1. cobalt metal (Co) in P63/mmc, hexagonal, kink in the close-packed steps (A and B in turn) on the (0001) surface, A/B step average, obtained from the unreconstructed kinked (-1 3 -2 18) surface with 7.7 Å terraces and a kink every 6.1 Å: r2SCAN+rVV10 on rescaled PBEsol geometries (remark: this method missed its lab check) formation energy per kink 160 meV, average thermal kink spacing estimated at 25 °C for non-interacting kinks 62 nm, average thermal kink spacing estimated at 200 °C for non-interacting kinks 6.4 nm, average thermal kink spacing estimated at 400 °C for non-interacting kinks 2.2 nm